Calculated properties

H2O2-induced oxidation in water of the Si–Ge linkage in a Si(GeH3)(OH)F–GeH3 cluster representing SiGe, reactants plus 3 explicit H2O, etchant conc. 1 M, multistep oxidative route by PBE0-D3(BJ)/SMD//B3LYP-D4 (remark: this method missed its lab check; in ωB97M-V/SMD it lies below a neighboring minimum, so is no barrier from that side) → Gibbs energy of activation for TS1 measured from the separated reactants (Si-O formation and H transfer, 25 °C) 41.6 kJ mol⁻¹
aqueous In(OH)2(H2O)-PH2 + OH⁻ reaction (In–P cleavage, InP cluster model), with 3 extra water molecules treated explicitly, 1 mol L⁻¹ etchant, via hydrolysis by ωB97M-V/C-PCM//B3LYP-D4 (remark: this method missed its lab check; includes the metal's uptake of water; the metal may hold too few waters) → relative free energy of transition state 1 from the separated reactants, In–P dissociation, 25 °C 46.6 kJ mol⁻¹, Gibbs energy of the intermediate with respect to the separated reactants at 25 °C, broken-bond species with no new non-water group on the metal 36.0 kJ mol⁻¹
reaction in which H2O2 oxidizes the Si-Si bond of the silicon model cluster Si(OH)3-Si(SiH3)3 in water, reactants plus 3 explicit H2O, etchant conc. 1 M, multistep oxidative route by ωB97M-V/C-PCM//B3LYP-D4 (remark: this method missed its lab check; in ωB97M-V/SMD it lies below a neighboring minimum, so is no barrier from that side) → Gibbs energy of activation for TS1 measured from the separated reactants (Si-O formation and H transfer, 25 °C) 73.3 kJ mol⁻¹
aqueous F⁻-assisted H2O2 oxidation of the Si-Si bond of SiH2F-SiH3, a cluster model for silicon, stepwise oxidation mechanism, with 3 additional explicit waters, etchant as a preformed complex at 1 M by r2SCAN-D4/SMD//B3LYP-D4 (remark: this method missed its lab check; no saddle was found, so a constrained structure stands in for it) → Gibbs energy of activation for TS1 measured from the separated reactants (Si-O formation and H transfer, 25 °C) 37.5 kJ mol⁻¹
H3PO4-mediated Mo–O bond scission in the MoO3 model cluster MoO2(OH)-OMoO2OH in water, 1 extra explicit water, etchant concentration 1 mol dm⁻³, route on which the metal binds the new group first by LC-ωPBE-D3(BJ)/SMD//B3LYP-D4 (remark: this method missed its lab check; includes the metal's uptake of water; the metal may hold too few waters; forms with a further bridge, which can be much lower, were left out) → G(TS1) − G(separated reactants) for Mo–O formation at 25 °C 3.2 kJ mol⁻¹, free energy at 25 °C of the intermediate with the bond unbroken and a new non-aqua ligand on the metal centre, relative to the isolated reactants -19.8 kJ mol⁻¹, Gibbs free energy of TS2 (Mo–O bond cleavage with H transfer) relative to the separated reactants at 25 °C 16.1 kJ mol⁻¹, ΔG of the product complex vs. separated reactants (25 °C) 12.4 kJ mol⁻¹
SiF3-NHSiH3 + H3PO4 reaction in water (Si–N bond breaking, silicon nitride cluster model), plus 2 explicit H2O, etchant conc. 1 M, proceeding associatively by r2SCAN-D4/SMD//B3LYP-D4 (remark: this method missed its lab check; in ωB97M-V/SMD it lies below a neighboring minimum, so is no barrier from that side) → G(TS1) − G(separated reactants) for Si–O formation at 25 °C 26.0 kJ mol⁻¹
H2O2-induced oxidation in water of the Si–Ge linkage in a Si(OH)2F–GeH3 cluster representing SiGe, reactants plus 3 explicit H2O, etchant conc. 1 M, multistep oxidative route by ωB97M-V/C-PCM//B3LYP-D4 (remark: this method missed its lab check; in ωB97M-V/SMD it lies below a neighboring minimum, so is no barrier from that side) → Gibbs energy of activation for TS1 measured from the separated reactants (Si-O formation and H transfer, 25 °C) 48.8 kJ mol⁻¹
aqueous cleavage of the Si-C bond of SiF3-CH2OH (a cluster model of a low-k film, as made or after a plasma) by F⁻, plus 3 explicit H2O, etchant conc. 1 M, proceeding associatively by DLPNO-CCSD(T)/CBS//B3LYP-D4 plus ωB97M-V/SMD solvation (remark: this method missed its lab check; no saddle was found, so a constrained structure stands in for it) → G(TS1) − G(separated reactants) for Si–F formation at 25 °C 30.7 kJ mol⁻¹
aqueous SiF3-OSiH3 + HF2⁻ reaction (Si–O cleavage, SiO2 cluster model), associative path, 1 extra explicit water, 1 M etchant by LC-ωPBE-D3(BJ)/SMD//B3LYP-D4 (remark: this method missed its lab check; no saddle was found, so a constrained structure stands in for it; with so few waters the separated reactants lie too high, so the etchant seems too reactive) → Gibbs energy of activation for TS1 measured from the separated reactants (Si-F formation and H transfer, 25 °C) 31.9 kJ mol⁻¹
Si(CH2OH)(OH)2-OSiH3 + H3PO4 Si-O bond-cleavage step in water, on a cluster model of a low-κ film or silane monolayer, plus 3 explicit H2O, etchant conc. 1 M, proceeding associatively by PBE0-D3(BJ)/SMD//B3LYP-D4 (remark: this method missed its lab check; in ωB97M-V/SMD it lies below a neighboring minimum, so is no barrier from that side) → G(TS1) − G(separated reactants) for Si–O formation at 25 °C 43.7 kJ mol⁻¹
the aqueous cleavage of the Si-N bond of SiF3-N(SiH3)2 (a cluster model of silicon nitride) by water, 1 further explicit water, in pure water, associative path by PBE0-D3(BJ)/SMD//B3LYP-D4 (remark: this method missed its lab check; the vibrations don't confirm a saddle) → G(TS1) − G(separated reactants) for Si–O formation at 25 °C 31.0 kJ mol⁻¹
the aqueous cleavage of the Si-O bond of Si(OSiH3)(OH)2-OSiH3 (a cluster model of SiO2) by acid hydrolysis with H3O⁺, 4 further explicit waters, etchant at 1 mol/L, associative path by ωB97M-V/SMD//B3LYP-D4 (remark: this method missed its lab check; in ωB97M-V/SMD it lies below a neighboring minimum, so is no barrier from that side; probably too high, as the hydronium must stay beside the bond) → G(TS1) − G(separated reactants) for Si–O formation at 25 °C 69.0 kJ mol⁻¹, TS2 free energy referenced to the free reactants (H-transfer step, T = 25 °C) 73.4 kJ mol⁻¹, free energy of TS3 with respect to the isolated reactants at 25 °C for Si–O bond cleavage with 2 hydrogen transfers 81.1 kJ mol⁻¹
H3O⁺-mediated Si–O bond hydrolysis in Si(CH3)(OH)2–OH (low-k SiCOH cluster model) in aqueous solution, plus 3 explicit H2O, etchant conc. 1 M, proceeding associatively by ωB97M-V/C-PCM//B3LYP-D4 (remark: this method missed its lab check; in ωB97M-V/SMD it lies below a neighboring minimum, so is no barrier from that side; probably too high, as the hydronium must stay beside the bond) → Gibbs energy of activation for TS1 measured from the separated reactants (Si-O formation and H transfer, 25 °C) 70.0 kJ mol⁻¹, Gibbs free energy of TS2 (Si–O bond cleavage with H transfer) relative to the separated reactants at 25 °C 67.1 kJ mol⁻¹